Formula, Symmetry, Theory, Elastic constant C44 [GPa], Poisson's ratio (Hill average), Longitudinal speed of sound in a polycrystal [km/s], Transverse speed of sound in a polycrystal [km/s], Elastic Debye temperature [K]
Y2SiSe, I41/amd, MACE-MPA-0 (machine-learned potential), 28.54, 0.229, 5.135, 3.045, 344.2